Calculated properties

Crystal  Space group  Case  Theory  Remark  Result
rearranged bare C54-TiSi<sub>2</sub>(001) carrying 7.7 adsorbed S per nm²  -  simulation cell with a 1.57 nm² cross-section parallel to the surface  RPBE//r2SCAN+rVV10  a rebuilt layer, which a real surface needn't reach  electronic work function 4.47 eV; work function change relative to the unmodified surface 0.17 eV
Si<sub>3</sub>N<sub>4</sub>(0001) (β phase, OH: 6.0 nm⁻², NH: 6.0 nm⁻²)  -  C atom (in C12H33N4Zr; bonded to 3 H and N; C-N 1.45 Å) of reacted Zr(NEtMe)4 (turned into C12H33N4Zr (with H from the slab, on O)), adsorbed at a surface density of 0.67 × 10¹⁴ per cm²  HSE06 ΔSCF on r2SCAN+rVV10 geometries  its lab check passed, but had no case like this; the surface is metastable, as it has a lower form; other products may be lower  C 1s binding energy (referenced to the vacuum level of the adsorbate-free surface, calibrated to one measured line) 290.53 eV
TiC  Fm-3m  Ga solute, chemical potentials bounded by the elemental phases or spontaneous vacancy formation, competing compounds not considered  optB86b-vdW on r2SCAN geometries  the same calculation in r2SCAN missed its lab check  equilibrium activation energy for diffusion by the C vacancy mechanism, relative to its most stable site (Ti-rich limit) 2.64 eV; equilibrium activation energy for diffusion by the C vacancy mechanism, relative to its most stable site (C-rich limit) 3.50 eV
clean (0001) facet of α-phase Al<sub>2</sub>O<sub>3</sub>  -  ordered monolayer of the phosphonic acid C6H2F5O3P (R-PO(OH)2 → RPO3H* + H*, R = pentafluorophenyl, H* on a surface anion), areal density 2.56 nm⁻², 1-molecule supercell  optB88-vdW on rev-vdW-DF2 geometries  this kind of calculation missed its lab check; such changes were mostly too negative; protons moved, so the layer isn't quite the equation's product; includes a rearrangement of the surface  Φ<sub>coated</sub> − Φ<sub>uncoated</sub> (step in E<sub>vac</sub> at zero band bending) 1.17 eV
zircon-type ZrSiO<sub>4</sub>  -  substitutional phosphorus on the silicon site next to a silicon vacancy defect, charge 0, Cs symmetry, local vibrational mode: the 2nd highest of 2  RPBE at r2SCAN's lattice  its lab check passed, but had no case like this; may lie within the host's longitudinal optical band  ν<sub>harm</sub> 1102 cm^-1
VN  P-6m2  substitutional lanthanum on the vanadium site, chemical potentials bounded by the elemental phases or spontaneous vacancy formation, competing compounds not considered  RPBE on r2SCAN geometries  not checked against measurements  solution energy of La under V-rich conditions, relative to bulk La 6.89 eV; solution energy of La under N-rich conditions, relative to bulk La 4.94 eV
indium gallium oxide (amorphous, 1 In per 1 Ga)  -  Ga atom (bonded to 4 O; 3.15 Å from the defect) at interstitial H (charge -1; as a hydroxyl; nearest metals In at 2.4 Å, Ga at 2.4 Å, Ga at 2.5 Å, Ga at 2.8 Å and Ga at 3.1 Å)  LAK on r2SCAN geometries  such values missed their lab check; a learned potential made the glass; it may ionize in a larger cell; metals trap two of the electrons, and in HSE06 such forms are almost never as stable as charge +1  quadrupole interaction constant C_Q of the ⁷¹Ga nucleus 16.0 MHz
antipolar orthorhombic (Pbca) ZrO2 with Be on 3.12% of the cation sites and compensating vacancies on 1.56% of the O sites  -  clamped to the polar phase's (001) plane at -2% biaxial strain, in its own lowest orientation, one quasi-random Zr31BeO63 cell  r2SCAN+rVV10  not checked against measurements  smallest pseudocubic lattice constant 4.976 Å; b<sub>pc</sub> (a<sub>pc</sub> ≤ b<sub>pc</sub> ≤ c<sub>pc</sub>) 5.164 Å; longest pseudocubic lattice parameter 5.263 Å
HfSi<sub>2</sub>  Cmcm  free-standing [100] NW (diameter 0.82 nm), 12 atoms per unit cell, composition Hf<sub>4</sub>Si<sub>8</sub>  RPBE on rescaled r2SCAN geometries  not checked against measurements; partly reconstructed from the ideal cut  energy ΔE above the bulk crystalline phase (T = 0 K) 0.877 eV per atom; energy relative to bulk, normalised to the nominal surface area (T = 0 K) 1.75 J m-2
a single W adatom on Pt(111) with a quarter monolayer of S  -  -  DFT-PBEsol  not checked against measurements; it has partly or wholly broken a bond of the surface; the added element's arrangement is assumed  minimum activation energy for surface diffusion by hopping 0.826 eV
H out-diffusion at the Si-terminated hexagonal MoSi<sub>2</sub>(10-11) surface  -  most weakly bound atom of a 9.8 atoms/nm² H adlayer (7 per cell), the rest remaining adsorbed, from its most stable site at a depth of 2.15–4.3 Å to its most stable subsurface site within 2.15 Å of the surface  rev-vdW-DF2  not checked against measurements  overall energy barrier without zero-point correction 0.38 eV; ΔE<sub>ZPE</sub> (transition state minus initial state) -0.02 eV; ν<sub>0</sub>(300 °C) 9.9e+12 s⁻¹
O-transfer step from adsorbed HCHO to the Rh(100) surface, HCHO* → CH<sub>2</sub>* + O*  -  -  harmonic transition-state theory on r2SCAN+rVV10//rev-vdW-DF2  the same calculation in rev-vdW-DF2 missed its lab check on barriers  log10(k<sub>1</sub>/s⁻¹), forward step, T = 200 °C 2.1; log10(k<sub>1</sub>/s⁻¹), forward step, T = 300 °C 4.1; log10(k<sub>1</sub>/s⁻¹), forward step, T = 400 °C 5.5; log10 of the reverse rate constant in s⁻¹ at 300 °C, per site at unit coverages 1.3; log10 of the reactive uptake coefficient per gas-surface collision at T = 300 °C 0.0